Simulation summary

crystal	space group	system	method	result	experiment
GaInSe₂	R3m	-	vdW-DF-cx	density of states within about 0.2 eV of the Fermi level 0.090 states/eV per atom	-
Sc4In2O	I4/mmm	-	SOGGA	density of states within about 0.2 eV of the Fermi level 0.537 states/eV per atom	-
FePtNi	I4mm	under biaxial strain of +0.8% in the (110) plane	DFT-r2SCAN	density of states within about 0.2 eV of the Fermi level 0.701 states/eV per atom; mean Fermi velocity 4.557 10⁵ m/s; spin polarisation near the Fermi level -55.29 %; largest spin moment on one atom 3.217 μB; energy relative to the unstrained cell 1.177 meV/atom; mean in-plane stress, positive in tension 1.833 GPa	-
MoSi	Pm3̄m	-	DFT-PBEsol	density of states within about 0.2 eV of the Fermi level 1.121 states/eV per atom; mean Fermi velocity 4.646 10⁵ m/s	-
ZnPdNiIn	F4̄3m	-	DFT-r2SCAN	density of states within about 0.2 eV of the Fermi level 0.445 states/eV per atom; mean Fermi velocity 7.858 10⁵ m/s; Drude plasma energy (mean over directions) 7.303 eV; resistivity times mean free path, ρλ (mean over directions) 7.781 10⁻¹⁶ Ω m²	-
Sc₂GaP	Cmcm	-	HISS	density of states within about 0.2 eV of the Fermi level 0.333 states/eV per atom	-
TaAl	P2₁3	-	DFT-HSE06	density of states within about 0.2 eV of the Fermi level 0.618 states/eV per atom	-
Ga4N2AsSb	Pmm2	-	BEEF-vdW	density of states within about 0.2 eV of the Fermi level 0.187 states/eV per atom	-
Ag₃Ga	Pm3̄m	-	DFT-PBEsol	density of states within about 0.2 eV of the Fermi level 0.320 states/eV per atom; mean Fermi velocity 11.05 10⁵ m/s	-
Mo5Ru3	P4/mmm	on the lattice of Ta5Ru3	r2SCAN+SOC	density of states within about 0.2 eV of the Fermi level 1.258 states/eV per atom	-
corundum vanadium(III) oxide	R3̄c	under biaxial strain of -3% in the (101̄0) plane	PBEsol+SOC	density of states within about 0.2 eV of the Fermi level 0.413 states/eV per atom; largest spin moment on one atom 0.980 μB; largest orbital moment on one atom, in size 0.011 μB	unstrained V2O3 (R-3c): ordered moment 1.2 μB (for V)
V₂In	I4/mmm	under biaxial strain of -3% in the (001) plane	N12	density of states within about 0.2 eV of the Fermi level 0.675 states/eV per atom; mean Fermi velocity 3.652 10⁵ m/s; energy relative to the unstrained cell 24.53 meV/atom; mean in-plane stress, positive in tension -8.512 GPa	-